Calculated properties

crystal & space group & functional & formation enthalpy [eV per atom] \\
\hline
Zr$_{2}$NiAs$_{4}$ & P$\bar{4}$m2 & r2SCAN & -0.89 \\
Sr2Ag8ZnHg & P-6m2 & HSE06 & -0.20 \\
CaInSiH & P3m1 & rSCAN & -0.31 \\
AuAs & I4/mmm & PBEsol & 0.10 \\